According to PET-OMat-S (machine-learned potential), orthorhombic AuGeLaZn2 (space group Imm2, #44) has a K_0 of 80 GPa. At the GFN1-xTB (tight binding) level, PbGe8Si3 (space group P3m1) shows a K_0 of 65 GPa. At the DFT (PBEsol) level, rhombohedral Cd2MgTe4Zn (space group R3m, #160) shows a K_0 of 41 GPa. At the SOGGA level, tetragonal Cd2Te5Zn3 (space group I-4m2, #119) shows a K_0 of 48 GPa.